Simulation summary

## SbN2SeS (C2/m)
r2SCAN+D3(BJ)+SOC results
enthalpy of formation: -0.11 eV/atom

## BeZnS₂ (P-4m2, no. 115)
PBEsol+D3(BJ) results
enthalpy of formation: -0.99 eV/atom

## Fr₂KScBr₂Cl₄ (I4/mmm, no. 139)
PET-MAD-S 1.6 (machine-learned potential) results
enthalpy of formation: -2.33 eV/atom

## Cs₂K₃ClI₄ (Immm, no. 71)
HSE06 hybrid DFT results
enthalpy of formation: -1.77 eV/atom

## RuPtNiAl₃ (P4mm, no. 99)
r2SCAN-L results
enthalpy of formation: -0.79 eV/atom

## Pt₄Ag₃ (I4/mmm, no. 139)
PET-OMat-S (machine-learned potential) results
enthalpy of formation: 0.00 eV/atom

## NiIn₂ (Fm-3m, no. 225)
DFT-LDA results
enthalpy of formation: -0.20 eV/atom

## BeZn2OTe2 (P63mc)
r2SCAN+D3(BJ)-ATM results
enthalpy of formation: -0.74 eV/atom

## Ac₄Se₃SBr₄ (I-42m, no. 121)
r2SCAN-L results
remark: doubtful: it includes the strain energy of another functional's geometry
enthalpy of formation: -2.35 eV/atom

## ordered CsCl₀.₂₅Br₀.₇₅ (Pm-3m, no. 221)
vdW-DF2 results
enthalpy of formation: -2.13 eV/atom

## Mg2Y3Sc (P4/mmm)
DFT-LDA results
enthalpy of formation: -0.04 eV/atom

## LuRh₂PtB (P4/mmm, no. 123)
r2SCAN meta-GGA results
enthalpy of formation: -0.92 eV/atom

## Na₂TlPS₄ (I-42m, no. 121)
MACE-MPA-0 (machine-learned potential) results
enthalpy of formation: -0.73 eV/atom

## GdSc₃In₂N₆ (P3m1, no. 156)
SOGGA results
enthalpy of formation: -1.24 eV/atom

## Zr2ZnSi2 (C2/c)
DFT-LDA results
remark: doubtful: it includes the strain energy of another functional's geometry
enthalpy of formation: -0.80 eV/atom

## MgZnGa₄O₈ (F-43m, no. 216)
DFT-LDA results
remark: doubtful: it includes the strain energy of another functional's geometry
enthalpy of formation: -2.45 eV/atom

## Fe₃Al₂Si (P-3m1, no. 164)
DFT (PBEsol) results
enthalpy of formation: -0.49 eV/atom

## MnSe₂ (P6₃/mmc, no. 194)
optB88-vdW results
remark: not the ground state; doubtful
enthalpy of formation: -0.35 eV/atom
experiment: MnSe2 (Pa-3): formation enthalpy = -180.5 kJ/mol (298 K)

## Zr₃NbPd₂ (P4/mmm, no. 123)
DFT (PBEsol) results
enthalpy of formation: -0.41 eV/atom

## In2NP (Pmn21)
PET-OMAD-S (machine-learned potential) results
enthalpy of formation: 0.02 eV/atom

## Sr₂Cu₂InSi (P4mm, no. 99)
r2SCAN meta-GGA results
enthalpy of formation: -0.31 eV/atom

## ordered Mg₀.₇₅Zn₀.₂₅Se (P-43m, no. 215)
DFT-LDA results
enthalpy of formation: -1.08 eV/atom

## LiRhTe₂ (R-3m, no. 166)
r2SCAN meta-GGA results
enthalpy of formation: -0.62 eV/atom

## AlBiSe₂ (C2/c, no. 15)
r2SCAN meta-GGA results
enthalpy of formation: -0.67 eV/atom

## Ba3Mg2Cu2As4 (P-3m1)
HSE06 hybrid DFT results
enthalpy of formation: -1.00 eV/atom

## MgZr₃ (Pmm2, no. 25)
r2SCAN meta-GGA results
enthalpy of formation: 0.08 eV/atom

## MgGeO₃ (P2₁/m, no. 11)
rev-vdW-DF2 results
enthalpy of formation: -2.29 eV/atom
experiment: MgGeO3 (phase not stated): formation enthalpy = -1208.3 kJ/mol, or -2.5046 eV/atom (298 K)

## Al₄BSb₅ (Imm2, no. 44)
r2SCAN meta-GGA results
enthalpy of formation: -0.07 eV/atom

## CaMg₂Pd₃ (P4/mmm, no. 123)
r2SCAN meta-GGA results
enthalpy of formation: -0.66 eV/atom

## HfZrTi₂N₄ (Cmmm, no. 65)
DFT-LDA results
enthalpy of formation: -2.14 eV/atom

## CaNiAu (Imma, no. 74)
r2SCAN meta-GGA results
enthalpy of formation: -0.44 eV/atom

## Mo₆BGe₂ (P-31m, no. 162)
LAK results
remark: doubtful: it includes the strain energy of another functional's geometry
enthalpy of formation: 0.27 eV/atom